Sr2Au2Ge3 (Cmcm) by PET-OMat-S (machine-learned potential) => formation energy -0.55 eV/atom
monoclinic Hf2S10Sn2Zr (#8) by HSE06+D3(BJ) (remark: doubtful: it includes the strain energy of another functional's geometry) => formation energy -1.32 eV/atom